Calculated properties

Calculations on rhombohedral Na3PdIn3O8 [R-3m, rhombohedral] with r2SCAN yield an electron DOS mass m_de of 2.1 mₑ, a conduction-band effective DOS at 300 K of 7.7e+19 cm^-3, a splitting between the lowest and second-lowest conduction bands of 0.67 eV, an effective hole mass of 2.3 mₑ, a density of states effective mass of holes of 7.0 mₑ and a VB effective density of states at 300 K of 4.6e+20 cm^-3.